First-principles data

Calculations on an ideal fcc Cu crystal (pulled normal to (117) at 0 K with the lateral lattice held and no shear, in its smallest cell, which allows no slip, tension positive) with RPBE yield a normal stress at 0% strain of -0.1 GPa, a normal stress at 3% strain of 4.1 GPa, a normal stress at 6% strain of 7.7 GPa, a normal stress at 9% strain of 10.8 GPa, a normal stress at 12% strain of 13.2 GPa and a normal stress at 15% strain of 15.2 GPa.